First-principles data

Crystal, Space group, Theory, Result
monoclinic CuTiO3, "C2/m, #12", "HSE06, on the structure from r2SCAN+U", high-frequency relative permittivity 4.91
(10-11) trigonal ordered Hf0.25Zr0.75N surface, "P3m1, #156", DFT-r2SCAN, γ_surf 2.15 J/m²
triclinic Ba5SrTe2O12, "P-1, #2", r2SCAN+rVV10, shear elastic modulus 32 GPa; elastic modulus 88 GPa
rhombohedral GeSe, "R3m, #160", DFT-HSE06, HSE06 hole complexity factor 13.3; hole mass mh along the lowest-mass direction with the HSE06 hybrid functional 0.20 m_0; largest eigenvalue of the HSE06 hole effective mass tensor 0.53 m_0; min[E_VB1(k) − E_VB2(k)] for the top two valence bands near the VBM (HSE06) 2.18 eV; assured valence-band Fermi surface complexity factor Nv*K* from HSE06 10.5; assured HSE06 hole DOS effective mass 1.26 m_0